{"compound": "H-transfer step from adsorbed CH3C(C)C(CH)CH3 to the Ru(0001) surface, CH3C(C)C(CH)CH3* → CH3C(C)C(C)CH3* + H*", "method": "harmonic transition-state theory on optB88-vdW//rev-vdW-DF2", "remark": "the same calculation in rev-vdW-DF2 missed its lab check on barriers", "log10 k_fwd (s⁻¹) at 200 °C": 10.6, "log10 k_fwd (s⁻¹) at 300 °C": 11.1, "log10 k_fwd (s⁻¹) at 400 °C": 11.4, "log10(k_rev/s⁻¹) at 300 °C, per site at unit coverages": 8.2}
{"compound": "N2H4* → 2 NH2* on O-precovered Mo(110) (8.0 O/nm²)", "system": "surface cell area 1.12 nm²", "method": "harmonic transition-state theory on r2SCAN+rVV10//rev-vdW-DF2", "remark": "the same calculation in rev-vdW-DF2 missed its lab check on clean surfaces' barriers", "log10 k_fwd (s⁻¹) at 200 °C": 6.8, "log10 k_fwd (s⁻¹) at 300 °C": 7.9, "log10 k_fwd (s⁻¹) at 400 °C": 8.6, "log10(k_rev/s⁻¹) at 300 °C, per site at unit coverages": -13.5}
{"compound": "Rh(CH2CHCH2)(ad) + O(ad) → Rh(ad) + CH2CHCH2O(ad) on Rh(111)", "method": "harmonic transition-state theory on r2SCAN+rVV10//rev-vdW-DF2", "remark": "the same calculation in rev-vdW-DF2 missed its lab check on barriers; the saddle is only one stage's, and another may be higher; DFT didn't follow the whole path; the slab's lower magnetic state isn't used", "common logarithm of the rate constant of the forward reaction in s⁻¹ per site, at 200 °C and unit coverages": -6.6, "common logarithm of the rate constant of the forward reaction in s⁻¹ per site, at 300 °C and unit coverages": -3.3, "common logarithm of the rate constant of the forward reaction in s⁻¹ per site, at 400 °C and unit coverages": -1.1, "log10(k_rev/s⁻¹) at 300 °C, per site at unit coverages": 5.3}
{"compound": "H-transfer step from adsorbed CH3 to the Ir(111) surface, CH3* → CH2* + H*", "method": "harmonic transition-state theory on RPBE//rev-vdW-DF2", "log10 k_fwd (s⁻¹) at 200 °C": 8.2, "log10 k_fwd (s⁻¹) at 300 °C": 8.9, "log10 k_fwd (s⁻¹) at 400 °C": 9.3, "log10(k_rev/s⁻¹) at 300 °C, per site at unit coverages": 9.3}